Simulation summary

formula & symmetry & system & functional & remark & result \\
\hline
monoclinic Al1 Ga1 O6 Y2 & P2$_1$/c & - & MACE-MPA-0+D3(BJ) (machine-learned potential) & - & transverse speed of sound in a polycrystal 4.178 km/s; elastic Debye temperature 628.3 K \\
monoclinic Hf1 K2 Li2 Se4 & C2/m & - & GGA-PBEsol & - & shear modulus (Hill average) 21.14 GPa; Young's modulus (Hill average) 52.48 GPa; Poisson's ratio (Hill average) 0.241; longitudinal speed of sound in a polycrystal 3.672 km/s; transverse speed of sound in a polycrystal 2.144 km/s \\
Ba2SrGa2O6 & C2/m & - & r²SCAN & without LO-TO splitting & highest zone-center phonon frequency 754 cm⁻¹ \\
Sr2Rh & Fm-3m & - & GGA-PBEsol & - & elastic constant C44 5.32 GPa; Poisson's ratio (Hill average) 0.336 \\
tetragonal Be1 Mg4 Se5 & I$\bar{4}$ & - & GGA-PBEsol & - & elastic Debye temperature 272.9 K \\
monoclinic Hf1 Pt1 Ru1 Sb2 Ti1 & Cc & +0.8% uniaxial strain along [010] & r²SCAN & doubtful & static dielectric constant 25.2 \\
tetragonal Al1 Ga1 Ta1 Zn1 & I$\bar{4}$m2 & - & HSE & - & density of states within about 0.2 eV of the Fermi level 0.247 states/eV per atom; mean Fermi velocity 7.388 10⁵ m/s; shear modulus (Hill average) 90.93 GPa; Young's modulus (Hill average) 222.4 GPa; elastic constant C11 224.3 GPa; elastic constant C12 130.6 GPa \\
orthorhombic S1 Se2 Sn2 Te1 Zn2 & Pmm2 & - & r²SCAN & - & density of states within about 0.2 eV of the Fermi level 0.226 states/eV per atom \\